Simulation summary

Calculations on a Se substitutional on Cl in CsO3Cl (No. 11) (doped with 12.5% selenium) with GGA-PBEsol yield a net μ_spin per cell of 1 Bohr magnetons and a maximum site-projected spin moment of 0.200 Bohr magnetons.
With DFT-LDA, we obtain for Al2AsP(11-20) surface (No. 156) (9.9-Å-thick slab) (remark: doubtful: it includes the strain energy of another functional's geometry) a surface energy per unit area of 0.90 J m⁻².